Relaxed structures from a DFT study of Hf on Si's site at the perfect 60° dislocation in Si (Fd-3m)

They can include metastable forms and reference structures, such as a clean host or a free molecule. Learned potentials proposed many of the starting structures, and made any amorphous part.

The defect in the dipole's cell (HfSi575, charge +1, net moment 1 μB), relaxed in r2SCAN:
576
Lattice="18.2425 -18.9558 -1.0481 21.6862 18.9558 0.6063 0 0 15.3992" pbc="T T T"
Si 23.849 -0.404 -0.164
Si 17.633 -2.764 -0.059
Si 25.998 0.438 -0.148
Si 19.803 -16.197 0
Si 15.414 -15.433 0.031
Si 22.093 -15.402 0.017
Si 20.047 -6.724 0.05
Si 15.481 -3.599 0.005
Si 22.116 -3.561 -0.027
Si 24.331 -2.746 0
Si 15.606 -13.085 0.116
Si 22.261 -13.034 0.067
Si 17.818 -12.253 0.077
Si 24.539 -12.274 0.112
Si 17.876 -9.893 0.098
Si 24.588 -9.88 0.11
Si 20.091 -9.089 0.078
Si 13.496 -6.837 0.138
Si 26.846 -6.661 0.133
Si 15.639 -5.953 0.083
Si 22.261 -5.929 0.052
Si 11.301 -3.18 0.139
Si 13.528 -9.156 0.165
Si 26.847 -9.085 0.173
Si 29.101 -5.778 0.202
Si 29.117 -3.325 0.163
Si 11.328 -9.89 0.329
Si 10.896 -0.931 0.33
Si 31.552 -2.645 0.361
Si 9.128 -6.144 0.47
Si 38.788 -0.425 0.507
Si 32.271 -0.346 0.484
Si 34.521 0.39 0.534
Si 6.914 -6.788 0.59
Si 9.145 -3.858 0.581
Si 34.859 2.74 0.672
Si 4.99 -2.741 0.75
Si 30.763 3.813 0.87
Si 33 6.758 0.863
Si 5.432 -0.407 0.966
Si 7.708 0.311 1.037
Si 1.136 0.416 0.967
Si 30.787 6.104 0.979
Si 8.395 2.619 1.134
Si 28.597 9.859 1.119
Si 10.844 3.286 1.345
Si 10.84 5.738 1.3
Si 26.438 6.814 1.309
Si 13.088 9.051 1.321
Si 26.397 9.135 1.291
Si 24.299 13.078 1.341
Si 29.078 0.833 1.375
Si 28.649 3.094 1.428
Si 17.68 5.907 1.437
Si 24.299 5.935 1.393
Si 13.095 6.626 1.365
Si 19.89 6.707 1.434
Si 19.838 9.07 1.401
Si 15.344 9.853 1.378
Si 22.047 9.879 1.372
Si 15.393 12.247 1.376
Si 22.096 12.24 1.392
Si 17.665 13.016 1.413
Si 24.456 15.428 1.414
Si 15.632 2.721 1.5
Si 17.843 3.542 1.519
Si 24.461 3.582 1.5
Si 17.832 15.385 1.462
Si 20.116 16.187 1.472
Si 22.316 2.741 1.554
Si 13.983 -0.458 1.676
Si 20.551 -0.419 1.735
Si 16.123 0.385 1.668
Si 27.17 -0.332 1.831
Si 22.729 0.401 1.75
Si 16.478 -16.234 1.94
Si 18.723 -15.399 1.929
Si 18.761 -3.571 1.882
Si 14.382 -2.808 1.925
Si 20.947 -2.766 1.876
Si 18.908 -13.04 1.992
Si 21.151 -12.242 1.992
Si 21.208 -9.875 2.003
Si 16.788 -9.098 2.031
Si 23.449 -9.089 2.024
Si 16.736 -6.745 2.008
Si 23.415 -6.711 1.99
Si 18.922 -5.931 1.967
Si 25.651 -5.902 2.033
Si 12.368 -3.906 2.044
Si 25.544 -3.52 1.959
Si 27.785 -2.642 2.017
Si 14.564 -12.262 2.056
Si 14.604 -9.925 2.086
Si 27.972 -9.93 2.117
Si 30.235 -6.635 2.148
Si 12.436 -6.188 2.116
Si 10.233 -9.16 2.292
Si 32.524 -5.894 2.252
Si 32.65 -3.508 2.29
Si 34.994 -2.766 2.35
Si 31.238 0.677 2.333
Si 10.23 -6.86 2.357
Si 35.519 -0.436 2.449
Si 5.866 -5.961 2.538
Si 8.128 -2.949 2.541
Si 37.775 0.378 2.457
Si 5.941 -3.634 2.641
Si 31.756 2.931 2.739
Si 33.951 3.615 2.654
Si 10.85 -0.896 2.775
Si 34.045 5.945 2.758
Si 2.181 -0.389 2.893
Si 4.471 0.409 2.933
Si 8.571 -0.668 2.957
Si 4.939 2.745 2.992
Si 29.711 6.83 2.952
Si 29.695 9.133 3.02
Si 7.29 3.464 3.06
Si 7.412 5.854 3.095
Si 27.544 6.059 3.224
Si 9.704 6.591 3.202
Si 11.963 9.889 3.229
Si 25.306 9.944 3.206
Si 25.344 12.271 3.247
Si 12.155 2.622 3.327
Si 14.288 5.87 3.311
Si 16.523 6.684 3.349
Si 23.189 6.729 3.315
Si 16.484 9.064 3.312
Si 23.137 9.085 3.289
Si 18.72 9.857 3.325
Si 18.773 12.225 3.335
Si 21.011 13.031 3.327
Si 25.566 2.788 3.44
Si 14.407 3.489 3.392
Si 27.639 3.737 3.393
Si 21.008 5.915 3.365
Si 21.188 15.392 3.387
Si 23.428 16.232 3.364
Si 12.697 0.304 3.504
Si 19 2.743 3.47
Si 21.18 3.557 3.458
Si 17.232 -0.426 3.635
Si 19.396 0.397 3.632
Si 23.911 -0.403 3.71
Si 26.067 0.475 3.733
Si 22.111 -3.563 3.823
Si 17.642 -2.769 3.798
Si 19.79 -16.193 3.851
Si 15.459 -15.432 3.891
Si 22.081 -15.395 3.866
Si 22.255 -13.03 3.917
Si 17.828 -12.252 3.929
Si 17.881 -9.892 3.95
Si 20.094 -9.089 3.928
Si 20.047 -6.724 3.898
Si 15.642 -5.956 3.939
Si 22.261 -5.93 3.902
Si 15.493 -3.601 3.851
Si 11.226 -2.996 3.853
Si 24.325 -2.751 3.851
Si 15.618 -13.078 3.962
Si 24.533 -12.271 3.959
Si 24.585 -9.88 3.959
Si 13.54 -9.18 4.045
Si 26.844 -9.086 4.022
Si 13.512 -6.87 4.043
Si 26.839 -6.662 3.98
Si 29.092 -5.777 4.042
Si 29.089 -3.328 3.995
Si 11.334 -9.902 4.184
Si 31.518 -2.659 4.2
Si 9.139 -6.09 4.309
Si 32.107 -0.333 4.254
Si 34.432 0.399 4.343
Si 6.924 -6.747 4.434
Si 9.139 -3.792 4.407
Si 38.807 -0.429 4.371
Si 34.924 2.73 4.546
Si 5.016 -2.743 4.613
Si 30.807 3.786 4.738
Si 33.011 6.745 4.72
Si 1.129 0.42 4.818
Si 30.798 6.085 4.837
Si 5.532 -0.418 4.854
Si 7.878 0.29 4.973
Si 8.428 2.626 4.994
Si 28.599 9.902 4.966
Si 26.415 6.885 5.099
Si 26.39 9.192 5.11
Si 10.858 3.294 5.204
Si 10.846 5.743 5.155
Si 24.297 5.95 5.236
Si 13.099 6.627 5.217
Si 13.09 9.051 5.173
Si 15.347 9.849 5.23
Si 22.046 9.882 5.22
Si 15.397 12.241 5.23
Si 22.097 12.244 5.242
Si 24.302 13.084 5.191
Si 28.735 2.97 5.296
Si 24.441 3.595 5.336
Si 17.677 5.904 5.289
Si 19.887 6.707 5.285
Si 19.836 9.072 5.252
Si 17.668 13.01 5.265
Si 17.838 15.377 5.315
Si 24.47 15.434 5.271
Si 20.118 16.185 5.323
Si 15.626 2.723 5.354
Si 22.302 2.751 5.398
Si 17.845 3.538 5.38
Si 13.854 -0.5 5.5
Si 16.023 0.375 5.506
Si 20.551 -0.418 5.573
Si 22.71 0.408 5.574
Si 18.765 -3.573 5.738
Si 20.948 -2.765 5.727
Si 27.251 -0.335 5.706
Si 16.481 -16.233 5.814
Si 18.727 -15.402 5.795
Si 21.151 -12.244 5.848
Si 23.413 -6.711 5.842
Si 18.93 -5.932 5.82
Si 12.298 -3.732 5.808
Si 25.544 -3.517 5.807
Si 14.387 -2.808 5.764
Si 18.907 -13.042 5.85
Si 14.586 -12.273 5.913
Si 14.624 -9.947 5.947
Si 21.207 -9.875 5.857
Si 16.796 -9.095 5.883
Si 23.448 -9.091 5.877
Si 16.746 -6.74 5.86
Si 12.391 -6.057 5.932
Si 25.65 -5.9 5.884
Si 27.792 -2.654 5.871
Si 27.972 -9.924 5.967
Si 30.232 -6.626 5.994
Si 10.241 -9.135 6.131
Si 32.522 -5.887 6.097
Si 32.647 -3.499 6.131
Si 10.224 -6.833 6.197
Si 34.99 -2.764 6.193
Si 31.379 0.648 6.239
Si 35.473 -0.427 6.265
Si 37.752 0.382 6.293
Si 5.883 -5.945 6.396
Si 8.19 -2.943 6.415
Si 29.097 0.881 6.4
Si 5.985 -3.617 6.506
Si 34.008 3.626 6.515
Si 31.828 2.936 6.596
Si 34.066 5.953 6.616
Si 2.165 -0.39 6.729
Si 4.434 0.418 6.745
Si 4.935 2.75 6.832
Si 29.712 6.865 6.784
Si 8.773 -0.72 6.914
Si 7.289 3.478 6.9
Si 7.41 5.864 6.939
Si 29.702 9.164 6.858
Si 27.572 3.926 7.036
Si 27.503 6.207 7.016
Si 9.703 6.598 7.05
Si 23.141 9.098 7.139
Si 11.962 9.895 7.077
Si 25.31 9.958 7.051
Si 25.355 12.284 7.097
Si 12.156 2.592 7.186
Si 25.588 2.792 7.242
Si 14.401 3.479 7.246
Si 14.285 5.863 7.165
Si 21.016 5.92 7.215
Si 16.52 6.68 7.201
Si 23.195 6.743 7.159
Si 16.483 9.059 7.164
Si 18.719 9.854 7.177
Si 18.772 12.221 7.188
Si 21.009 13.027 7.178
Si 21.183 15.388 7.237
Si 23.418 16.229 7.211
Si 19.023 2.748 7.332
Si 21.212 3.565 7.322
Si 12.761 0.28 7.429
Si 17.233 -0.417 7.458
Si 23.832 -0.404 7.535
Si 19.412 0.401 7.471
Si 25.968 0.442 7.529
Si 17.636 -2.76 7.644
Si 19.804 -16.199 7.709
Si 22.093 -15.402 7.721
Si 15.485 -3.594 7.708
Si 22.112 -3.562 7.673
Si 24.322 -2.743 7.697
Si 15.443 -15.436 7.768
Si 15.612 -13.085 7.831
Si 22.262 -13.035 7.77
Si 17.822 -12.253 7.786
Si 24.539 -12.274 7.813
Si 17.877 -9.893 7.804
Si 24.588 -9.879 7.811
Si 20.091 -9.088 7.782
Si 13.501 -6.828 7.839
Si 20.046 -6.724 7.752
Si 26.843 -6.655 7.83
Si 15.644 -5.947 7.784
Si 22.26 -5.929 7.754
Si 29.106 -3.317 7.845
Si 11.304 -3.173 7.84
Si 13.538 -9.147 7.865
Si 26.846 -9.082 7.873
Si 29.098 -5.77 7.894
Si 11.337 -9.873 8.028
Si 10.897 -0.925 8.03
Si 31.543 -2.648 8.052
Si 9.132 -6.132 8.172
Si 38.791 -0.426 8.219
Si 32.223 -0.34 8.157
Si 34.493 0.391 8.222
Si 6.917 -6.767 8.292
Si 9.148 -3.847 8.282
Si 34.901 2.73 8.434
Si 4.991 -2.742 8.45
Si 30.828 3.849 8.545
Si 33.018 6.777 8.562
Si 5.433 -0.408 8.666
Si 7.709 0.31 8.737
Si 1.139 0.413 8.675
Si 30.802 6.137 8.673
Si 8.394 2.62 8.833
Si 28.6 9.886 8.82
Si 29.052 0.933 8.85
Si 28.656 3.194 8.898
Si 10.842 3.286 9.044
Si 10.839 5.738 9
Si 26.406 6.913 8.95
Si 13.088 9.051 9.02
Si 26.383 9.211 8.967
Si 24.301 13.076 9.044
Si 17.682 5.908 9.139
Si 24.301 5.969 9.086
Si 13.094 6.626 9.065
Si 19.892 6.709 9.134
Si 19.838 9.072 9.102
Si 15.345 9.851 9.079
Si 22.047 9.883 9.072
Si 15.394 12.244 9.077
Si 22.096 12.242 9.093
Si 17.666 13.014 9.115
Si 24.457 15.427 9.116
Si 15.634 2.723 9.204
Si 17.845 3.544 9.227
Si 24.54 3.62 9.17
Si 17.834 15.383 9.165
Si 20.117 16.186 9.175
Si 22.375 2.765 9.267
Si 13.983 -0.455 9.379
Si 20.568 -0.403 9.445
Si 16.124 0.387 9.372
Si 27.216 -0.299 9.467
Si 22.752 0.422 9.455
Si 18.732 -15.399 9.644
Si 18.767 -3.564 9.586
Si 14.384 -2.804 9.627
Si 20.956 -2.754 9.578
Si 16.49 -16.237 9.669
Si 18.913 -13.039 9.699
Si 21.155 -12.239 9.695
Si 21.213 -9.87 9.706
Si 16.782 -9.099 9.734
Si 23.453 -9.082 9.726
Si 16.735 -6.745 9.711
Si 23.422 -6.7 9.69
Si 18.923 -5.926 9.67
Si 25.658 -5.885 9.732
Si 12.371 -3.899 9.745
Si 25.557 -3.497 9.652
Si 27.802 -2.618 9.708
Si 14.545 -12.267 9.762
Si 14.594 -9.931 9.791
Si 27.972 -9.928 9.816
Si 30.234 -6.633 9.841
Si 12.442 -6.18 9.816
Si 32.522 -5.891 9.949
Si 10.245 -9.139 9.99
Si 32.645 -3.505 9.984
Si 34.988 -2.766 10.049
Si 31.166 0.713 9.965
Si 10.237 -6.844 10.06
Si 35.485 -0.432 10.148
Si 5.866 -5.957 10.244
Si 8.127 -2.947 10.243
Si 37.755 0.379 10.159
Si 5.94 -3.631 10.343
Si 33.878 3.61 10.372
Si 10.849 -0.895 10.476
Si 31.652 2.944 10.481
Si 34.019 5.934 10.468
Si 2.186 -0.394 10.598
Si 4.475 0.406 10.635
Si 29.738 6.876 10.649
Si 8.57 -0.666 10.658
Si 4.943 2.744 10.693
Si 29.711 9.171 10.721
Si 7.292 3.463 10.761
Si 27.78 3.996 10.845
Si 7.413 5.854 10.795
Si 27.524 6.248 10.856
Si 9.705 6.593 10.901
Si 11.962 9.891 10.926
Si 25.308 9.945 10.92
Si 12.152 2.622 11.026
Si 14.288 5.871 11.011
Si 23.192 6.736 11.015
Si 16.484 9.064 11.013
Si 23.138 9.091 10.99
Si 18.721 9.855 11.027
Si 18.774 12.224 11.037
Si 25.345 12.271 10.956
Si 21.013 13.028 11.03
Si 25.668 2.882 11.13
Si 14.402 3.489 11.091
Si 21.012 5.918 11.066
Si 16.523 6.685 11.05
Si 21.19 15.389 11.089
Si 23.431 16.225 11.069
Si 12.695 0.304 11.205
Si 19.017 2.745 11.171
Si 21.206 3.562 11.157
Si 17.232 -0.428 11.338
Si 19.4 0.397 11.335
Si 23.965 -0.35 11.417
Si 26.166 0.489 11.422
Si 22.135 -3.534 11.523
Si 17.637 -2.774 11.499
Si 19.803 -16.195 11.556
Si 15.42 -15.433 11.596
Si 22.09 -15.395 11.569
Si 22.261 -13.03 11.618
Si 17.822 -12.251 11.629
Si 17.881 -9.889 11.65
Si 20.097 -9.08 11.628
Si 20.057 -6.711 11.598
Si 15.626 -5.974 11.64
Si 22.275 -5.91 11.601
Si 15.487 -3.613 11.552
Si 11.225 -2.995 11.555
Si 24.362 -2.715 11.552
Si 15.607 -13.079 11.664
Si 24.537 -12.27 11.66
Si 24.588 -9.877 11.658
Si 13.497 -9.222 11.745
Si 26.846 -9.083 11.721
Si 13.493 -6.9 11.744
Si 26.841 -6.658 11.678
Si 29.095 -5.781 11.739
Si 29.108 -3.333 11.674
Si 11.281 -9.97 11.881
Si 31.514 -2.653 11.891
Si 32.028 -0.311 11.921
Si 9.138 -6.09 12.012
Si 34.375 0.408 12.033
Si 6.924 -6.748 12.139
Si 9.138 -3.792 12.108
Si 38.798 -0.432 12.066
Si 5.016 -2.744 12.317
Si 34.866 2.739 12.256
Si 30.286 3.562 12.362
Si 32.901 6.655 12.416
Si 1.125 0.42 12.515
Si 30.676 5.898 12.52
Si 5.534 -0.42 12.557
Si 7.879 0.289 12.675
Si 8.429 2.625 12.694
Si 28.603 9.9 12.674
Si 26.431 6.868 12.831
Si 26.398 9.18 12.826
Hf 27.79 2.338 12.852
Si 10.857 3.294 12.903
Si 10.846 5.743 12.854
Si 24.305 5.962 12.936
Si 13.098 6.629 12.916
Si 13.089 9.053 12.871
Si 15.345 9.852 12.93
Si 22.048 9.879 12.925
Si 15.395 12.244 12.929
Si 22.099 12.24 12.945
Si 24.306 13.072 12.905
Si 15.622 2.72 13.048
Si 24.497 3.611 13.046
Si 17.678 5.903 12.989
Si 19.889 6.705 12.987
Si 19.838 9.07 12.953
Si 17.666 13.01 12.965
Si 17.835 15.376 13.013
Si 24.472 15.425 12.978
Si 20.115 16.183 13.022
Si 22.339 2.755 13.092
Si 17.841 3.536 13.072
Si 13.85 -0.506 13.199
Si 16.018 0.372 13.203
Si 20.569 -0.413 13.269
Si 22.736 0.418 13.278
Si 18.769 -3.572 13.436
Si 20.955 -2.761 13.426
Si 16.475 -16.232 13.499
Si 18.724 -15.4 13.486
Si 18.908 -13.041 13.545
Si 21.152 -12.241 13.544
Si 23.42 -6.704 13.541
Si 18.929 -5.931 13.518
Si 12.293 -3.743 13.507
Si 25.561 -3.508 13.51
Si 14.381 -2.815 13.463
Si 27.325 -0.383 13.476
Si 14.555 -12.282 13.605
Si 14.609 -9.957 13.644
Si 21.21 -9.872 13.554
Si 16.785 -9.1 13.579
Si 23.452 -9.086 13.574
Si 16.743 -6.745 13.559
Si 12.383 -6.07 13.631
Si 25.659 -5.897 13.587
Si 27.835 -2.691 13.568
Si 27.973 -9.924 13.665
Si 30.233 -6.625 13.695
Si 10.227 -9.158 13.83
Si 32.52 -5.881 13.795
Si 32.644 -3.489 13.828
Si 10.217 -6.852 13.895
Si 34.986 -2.76 13.889
Si 35.45 -0.422 13.948
Si 37.737 0.383 13.982
Si 31.41 0.622 13.973
Si 5.883 -5.951 14.1
Si 8.188 -2.946 14.117
Si 5.984 -3.622 14.208
Si 31.608 2.948 14.219
Si 33.841 3.626 14.179
Si 34.027 5.94 14.306
Si 2.164 -0.39 14.425
Si 4.434 0.418 14.444
Si 29.189 0.807 14.414
Si 4.942 2.749 14.533
Si 29.699 6.814 14.475
Si 8.772 -0.723 14.616
Si 7.293 3.478 14.6
Si 7.412 5.864 14.639
Si 29.694 9.123 14.556
Si 27.507 6.13 14.745
Si 9.705 6.599 14.749
Si 23.145 9.089 14.842
Si 11.963 9.896 14.776
Si 25.325 9.925 14.778
Si 25.362 12.26 14.809
Si 12.155 2.589 14.884
Si 14.399 3.478 14.942
Si 27.67 3.842 14.913
Si 14.285 5.862 14.863
Si 21.019 5.916 14.916
Si 16.519 6.68 14.9
Si 23.201 6.734 14.87
Si 16.481 9.06 14.862
Si 18.718 9.853 14.877
Si 18.771 12.221 14.887
Si 21.008 13.025 14.878
Si 21.181 15.386 14.935
Si 23.416 16.229 14.909
Si 19.015 2.744 15.015
Si 25.593 2.808 14.989
Si 21.203 3.557 15.006
Si 12.759 0.276 15.127
Si 17.23 -0.421 15.151
Si 19.409 0.397 15.163
